## BiMgSn₂ [P2₁/m, No. 11]
r2SCAN+rVV10 results
permittivity at 633 nm (ε1): -23
permittivity at 633 nm (ε2): 33

## PtCu5 [Cm]
DFT (r2SCAN) results
permittivity at 633 nm (ε1): -11
permittivity at 633 nm (ε2): 20

## Cu₂GeHf [Cmcm, No. 63]
DFT (r2SCAN) results
permittivity at 633 nm (ε1): 5.4
permittivity at 633 nm (ε2): 24

## CaIn₂Ni₂ [C2/m, No. 12]
DFT (r2SCAN) results
permittivity at 633 nm (ε1): -8.8
permittivity at 633 nm (ε2): 13

## PdRh₇ [Fm-3m, No. 225]
DFT (r2SCAN) results
permittivity at 633 nm (ε1): -38
permittivity at 633 nm (ε2): 29

## N₃Ti₄ [Cmmm, No. 65]
DFT (r2SCAN) results
permittivity at 633 nm (ε1): -5.8
permittivity at 633 nm (ε2): 24

## AuNaP [C2/m, No. 12]
DFT (r2SCAN) results
permittivity at 633 nm (ε1): 10
permittivity at 633 nm (ε2): 8.5

## Cu2Au2Zn3 [R-3m]
DFT (r2SCAN) results
permittivity at 633 nm (ε1): -15
permittivity at 633 nm (ε2): 5.7

## AgMg2GeTe4 [I-42m]
r2SCAN+rVV10 results
permittivity at 633 nm (ε1): 8.1
permittivity at 633 nm (ε2): 4.6

## Bi₂Ga₂In [P4/mbm, No. 127]
r2SCAN+rVV10 results
permittivity at 633 nm (ε1): -38
permittivity at 633 nm (ε2): 38

## Ba₃Ge₄Pd₂ [C2/m, No. 12]
DFT (r2SCAN) results
permittivity at 633 nm (ε1): 1.2
permittivity at 633 nm (ε2): 9.5

## Al₄RhY [Cmcm, No. 63]
DFT (r2SCAN) results
permittivity at 633 nm (ε1): -4.0
permittivity at 633 nm (ε2): 23

## Ag₂Au₉Sr₃ [Immm, No. 71]
DFT (r2SCAN) results
permittivity at 633 nm (ε1): -9.1
permittivity at 633 nm (ε2): 10

## AsLa₆S₂Te₃ [C2/m, No. 12]
r2SCAN+rVV10 results
permittivity at 633 nm (ε1): 1.4
permittivity at 633 nm (ε2): 2.4

## NbPd₂ [Immm, No. 71]
DFT (r2SCAN) results
permittivity at 633 nm (ε1): 3.1
permittivity at 633 nm (ε2): 24

## Hf₆RuTe₂ [P-62m, No. 189]
DFT (r2SCAN) results
permittivity at 633 nm (ε1): 0.45
permittivity at 633 nm (ε2): 21